Crystal	Space group	Case	Theory	Remark	Result
gas-phase reaction MoO2(NMe2)2 → MoO2H(NMe2) + MeN=CH2	-	-	r2SCAN-D4//PBE0-D3(BJ)	not checked against measurements	ΔH‡ (298 K), one step 190.7 kJ mol⁻¹
β-N4Si3	P63/m	Al at an interstitial site (Al_i), at the chemical-potential limit giving the lowest formation energy, Δμ(Al) = -1.02 eV (elemental reference)	r2SCAN with HSE06 band edges	a lower state may be missing; not checked against measurements	defect formation energy ΔH_D,q (q = +2, E_F = E_V) 0.74 eV; defect formation energy ΔH_D,q (q = +1, E_F = E_V) 2.42 eV; defect formation energy ΔH_D,q (q = -2, E_F = E_V) 14.82 eV; defect formation energy ΔH_D,q (q = -3, E_F = E_V) 19.73 eV; defect formation energy with E_F halfway between the VBM and CBM 5.31 eV
H2O on tetragonal MoSi2(112) with Si termination	-	-	optB88-vdW//rev-vdW-DF2	the same calculation in rev-vdW-DF2 missed its lab check	energy of adsorption (negative = exothermic) -0.42 eV
amorphous Ga-Zn oxide (Ga:Zn = 1:1)	-	O atom (bonded to 1 Ga and 3 Zn; 2.88 Å from the defect) at an O vacancy holding one H (charge -1; as H on metal; the missing O was bonded to 2 Ga and 2 Zn; nearest metals Ga at 1.5 Å, Ga at 1.6 Å, Zn at 1.9 Å, Zn at 2.4 Å and Zn at 2.9 Å)	r²SCAN	such values missed their lab check; a learned potential made the glass; metals trap two of the electrons, and in HSE06 such forms are almost never as stable as charge +1	C_Q (e²qQ/h) of ¹⁷O 3.84 MHz; EFG tensor asymmetry 0.48
diamond cubic Si	Fd-3m	Ge on Si's site next to interstitial H, net spin 1 μB at charge 0 and 0 μB at charge -1, in a metastable form at charge 0	r²SCAN	one charge is never the lowest (negative U); from an extrapolated curve; such barriers missed their lab check, and real ones can be far lower	E_b,n (classical, CC diagram, q = 0 before capture) 0.42 eV; classical hole-capture energy barrier from the crossing of the configuration-coordinate curves, initial charge -1 0.07 eV
the gas-phase dissociative ionization e⁻ + InF2(OH) → InF(OH)⁺ + F + 2 e⁻	-	-	PBE0-D3(BJ)//ωB97X-D3(BJ)	not checked against measurements	E_th (thermochemical, 0 K) 12.63 eV
nitrogen-on-oxygen substitutional defect in InGaZnO4 (amorphous, low density, 5.53 g/cm³)	-	at an O site with original bond lengths of 1.81 and 1.90 Å (Ga–O) and 2.14 Å (In–O)	HSE06	a learned potential made the glass; not checked against measurements, and a related check on crystals missed; one site in one model	V_O filling energy per ½N2 (charge 0 vacant, -1 occupied, ε_F at the CBM, negative if energy is released) 0.73 eV; V_O filling energy per ½N2 (charge +2 vacant, -1 occupied, ε_F at the CBM, negative if energy is released) 1.02 eV
O interstitial in 2:3:1 (In:Ga:Zn) amorphous In-Ga-Zn oxide	-	at a site where it rests at charge 0 as a peroxide ion, with O bonded to Ga at 1.95 Å, In at 2.11 Å, and O bonded to Ga at 2.09 Å, In at 2.17 Å, In at 2.27 Å	DD-PBE0	a learned potential made the glass; not checked against measurements, and a related check on crystals missed; a single hole may be bound too weakly; one site in one model; a lower form of another sort isn't counted	acceptor level (-/0) below E_c 0.96 eV; double acceptor level (2-/-) below E_c 2.26 eV; acceptor level (-/0) above E_v 2.79 eV; double acceptor level (2-/-) above E_v 1.49 eV
amorphous In-Ga-Zn oxide (In:Ga:Zn = 1:2:1)	-	In atom (bonded to 5 O and 1 H; to 5 O without the defect; 1.90 Å from the defect) at an O vacancy holding one H (charge +1; as H on metal; the missing O was bonded to 1 In and 2 Ga; nearest metals Ga at 1.9 Å, In at 2.0 Å, Ga at 2.9 Å, In at 3.1 Å and Zn at 3.3 Å)	LAK on r2SCAN geometries	such values missed their lab check, which had only other elements; a learned potential made the glass; includes a lasting rearrangement of the glass	¹¹⁵In quadrupole coupling C_Q (eQV_zz/h) 294 MHz
fluorinated m-ZrO2(-111) with 18.0 F/nm²	-	ligand transfer F* + AlCl(CH3)2 → Cl* + AlF(CH3)2, which hands Cl to a top Zr atom (originally bonded to 5 F and 3 O), 1.33 nm² surface cell	r2SCAN+rVV10	other bonds change too; the product has a lower form; the starting site has a lower form; the surface is metastable, as it has a lower form	bond length of the newly formed Cl–Zr bond in the product state 2.60 angstrom
HF-adsorbed α-quartz SiO2(0001) (2.8 molecules/nm², initially bare with Si–O–Si termination)	-	removal of one surface atom as H2O(g), 1.44 nm² surface cell	RPBE//r2SCAN+rVV10	not checked against measurements; a rebuilt layer, which a real surface needn't reach; an upper bound	removal energy at the easiest site found, with any ligands taken from the surface 1.52 eV
clean germanium (100) surface with p(2×2) ordering of buckled dimers	-	SiHCl3 adsorbed, 1.28 nm² periodic slab, gas held at 10 Pa	transition-state theory on HSE06-D3(BJ)//r2SCAN+rVV10	not checked against measurements	log10 θ_eq of the intact molecule at 250 °C, neglecting reactions -6.2
the transition state of the gas-phase reaction HfCl4 + Si(OH)(NH2)3 → Hf(OSi(NH2)3)Cl3 + HCl	-	singlet path; second reactant: a molecular model of a silanol on nitride; surface modeled: silicon nitride	ωB97X-D3(BJ)	another of the model's groups binds in the highest saddle, which may lie too low	interatomic distance R(Hf-Cl) of the cleaving bond 2.81 angstrom; MBO(Hf–Cl) for the breaking bond 0.37; interatomic distance R(H-O) of the cleaving bond 1.51 angstrom; MBO(H–O) for the breaking bond 0.16; r(Hf–O) for the bond being formed 2.08 angstrom; Mayer's bond order for the nascent hafnium-oxygen bond 0.72
reactant complex of the gas-phase reaction Si(OCH3)3(CH2CH2CH3) + Si(OH)3(Si(OH)3) → Si(OCH3)2(Si(OH)3)(CH2CH2CH3) + Si(OH)3(OCH3)	-	singlet; second reactant: a molecular model of an oxygen vacancy, which is an Si-Si bond; surface modeled: silica	ωB97X-D3(BJ)	-	S − S(separated reactants) at 298 K and 1 bar -201.4 J/(mol K); sum of Hirshfeld atomic charges Σq over the fragment from reactant 1 0.18 e
the gas-phase dissociative electron attachment e⁻ + PMe2(iPr) → PMe(iPr)⁻ + CH3	-	-	PBE0-D3(BJ)//ωB97X-D3(BJ)	not checked against measurements	E_th (thermochemical, 0 K) 2.40 eV
bcc W symmetric tilt Σ9 (114)/[1-10] GB with Co solute	-	A = 0.85 nm² per solute	r²SCAN	only its sign was checked against measurements	Δ(2γ_int) per solute atom in the Rice-Wang model, solute at its most stable site on either fracture surface (negative = embrittling) -0.36 eV; change in work of separation per unit area (solute at its most stable site on either fracture surface) -0.07 J m⁻²
surface decomposition of C2H5* to CH3CH* + H* on the Al termination of RuAl(100)	-	-	harmonic transition-state theory on optB88-vdW//rev-vdW-DF2	the same calculation in rev-vdW-DF2 missed its lab check on barriers	200 °C forward rate constant, log10(k/s⁻¹) -6.5; 300 °C forward rate constant, log10(k/s⁻¹) -3.2; 400 °C forward rate constant, log10(k/s⁻¹) -0.8; base-10 logarithm of the per-site reverse rate constant in s⁻¹ at 300 °C and unit coverages 2.9
gaseous (1,5-cyclooctadiene)(ethylcyclopentadienyl)iridium (Ir(EtCp)(cod))	-	Ir atom (bonded to 9 C), in the isolated-molecule limit	HSE06 ΔSCF on r2SCAN+rVV10 geometries	its lab check passed, but lacked some of these elements; its calibration, in a metal, may not carry over; less sure for a transition metal in a compound	Ir 4f7/2 ionization potential (IP, relative to vacuum, aligned to one experimental line) 66.20 eV
cubic O3Y2	Ia-3	O-site Cl (Cl_O), most stable configuration of each charge state	HSE06	not checked against measurements	relaxation volume of the defect with charge -1, electron chemical potential at the VBM 16.8 Å³; relaxation volume (charge state -1, electron reservoir at the CBM) 12.2 Å³
decomposition of surface-bound CHOH to surface-bound HCO and hydrogen adatom on Rh(211)	-	-	rev-vdW-DF2	this method missed its lab check	intrinsic activation energy of the surface step, from the adsorbed reactant 0.64 eV
baddeleyite-type HfO2	-	Hf-site Si (Si_Hf), charge 0, C1 symmetry, atom: the defect's Si, with 4 O as neighbours	r²SCAN	-	largest wavenumber from the one-atom partial Hessian (rest of the lattice frozen) 619 cm^-1; Einstein-oscillator wavenumber ν̃_E for one atom vibrating along its second-stiffest axis in an otherwise rigid lattice 589 cm^-1; lowest principal Einstein frequency of the atom with the rest of the lattice held fixed 497 cm^-1
one Cr atom on a free-standing h-BN sheet, one layer thick, with a 21.8° grain boundary built from 5-7 dislocation cores with N-N bonds	-	-	HSE06+rVV10 on r2SCAN+rVV10 geometries	the same calculation in r2SCAN+rVV10 missed its lab check	depth of the deepest binding site below the free-atom energy (positive if bound) 1.32 eV; ΔE_TS for atom permeation, referenced to the gas-phase atom 1.24 eV; energy at the most stable site relative to an adatom on the pristine sheet -1.13 eV; ΔE_TS for passing through the sheet (ref. adatom on pristine sheet) 1.43 eV
the gas-phase dissociative electron attachment e⁻ + Htfac → CF3C(OH)CHC(O)CH2 + H⁻	-	parent molecule: trifluoroacetylacetone (enol)	PBE0-D3(BJ)//ωB97X-D3(BJ)	not checked against measurements	E_th (thermochemical, 0 K) 3.34 eV
TaF5 + SiCl3 → TaF4 + SiCl3F (abstraction, gas phase)	-	-	transition-state theory with Eckart tunneling on PBE0-D3(BJ)//ωB97X-D3(BJ)	not checked against measurements; a lower saddle may exist; strong spin-orbit coupling is left out	log10(k_∞/cm³ molecule⁻¹ s⁻¹) at 100 °C -17.1; log10(k_∞/cm³ molecule⁻¹ s⁻¹) at 200 °C -16.7; log10(k_∞/cm³ molecule⁻¹ s⁻¹) at 300 °C -16.4; log10(k_∞/cm³ molecule⁻¹ s⁻¹) at 400 °C -16.2